Computed values

Q: What does DFT (r2SCAN) give for cubic magnesium metasilicate in Pm-3m?
A: The formation energy is -2.6 eV/atom.
In experiments on MgSiO3 (Pbca), the formation enthalpy is -1546 kJ/mol (298 K).

Q: What does DFT (r2SCAN) give for orthorhombic Ga2Li2GeS6 in Fdd2?
A: The formation energy is -0.9 eV/atom.

Q: What does r2SCAN+U give for monoclinic potassium tungstate in C2/m?
A: The formation energy is -2.3 eV/atom.
When it is measured, the formation enthalpy is -1580 kJ/mol (monoclinic).

Task: estimate the DFT (r2SCAN) result for α-MnS in Fm-3m.
Answer: formation energy -1.1 eV/atom
Experiment gives it a formation enthalpy of -213.8 kJ/mol (alabandite, 298.15 K).

Task: estimate the DFT (r2SCAN) result for monoclinic Au4HfLi in C2/m.
Answer: formation energy -0.5 eV/atom

Task: estimate the DFT-PBEsol result for Hf3SnC in Cmcm.
Answer: formation energy -0.7 eV/atom

Q: What does r2SCAN+U give for MgMnP2O7 in C2?
A: The formation energy is -2.7 eV/atom.

Q: What does DFT (r2SCAN) give for hexagonal K3Se2S in P-62m?
A: The formation energy is -1.1 eV/atom.

Q: What does DFT (r2SCAN) give for CaZrGeO5 in P-1?
A: The formation energy is -3.0 eV/atom.

Q: What does DFT (r2SCAN) give for tetragonal Pt2DySi2 in P4/nmm?
A: The formation energy is -1.2 eV/atom.

Q: What does DFT (r2SCAN) give for orthorhombic Ir5Co4 in Immm?
A: The formation energy is 0.1 eV/atom.

Task: estimate the DFT (r2SCAN) result for rhombohedral NpNd6O12 in R-3.
Answer: formation energy -3.6 eV/atom

Task: estimate the rev-vdW-DF2 result for rhombohedral InGeTe3 in R-3.
Answer: formation energy -0.2 eV/atom

Q: What does hybrid DFT (HSE06) give for Ag2HgGeTe4 in I-4?
A: The formation energy is -0.2 eV/atom.

Task: estimate the DFT (r2SCAN) result for monoclinic TiMoP3O12 in Cc.
Answer: formation energy -2.5 eV/atom

Task: estimate the DFT (r2SCAN) result for orthorhombic Ir2Ni in Pnma.
Answer: formation energy 0.1 eV/atom

Q: What does DFT (r2SCAN) give for CrB-type manganese monoboride?
A: The formation energy is -0.5 eV/atom.
In experiments on MnB (Pnma), the formation enthalpy is -75.3 kJ/mol (298 K).

Q: What does DFT (r2SCAN) give for orthorhombic La3SbSe2 in Immm?
A: The formation energy is -2.0 eV/atom.

Q: What does DFT (r2SCAN) give for Tm6CoBi2 in P-62m?
A: The formation energy is -0.5 eV/atom.

Task: estimate the r2SCAN+rVV10 result for monoclinic Ge2Te3 in Cc.
Answer: formation energy 0.0 eV/atom

Q: What does hybrid DFT (HSE06) give for monoclinic VCuO3 in C2/c?
A: The formation energy is -1.8 eV/atom.

Task: estimate the r2SCAN+U result for WO2F in C2/c.
Answer: formation energy -2.3 eV/atom

Q: What does DFT (r2SCAN) give for monoclinic Cu2Gd2As3O in P2_1/m?
A: The formation energy is -1.4 eV/atom.

Task: estimate the HSE06+D3 result for orthorhombic bromine pentafluoride in Cmc2_1.
Answer: formation energy -0.9 eV/atom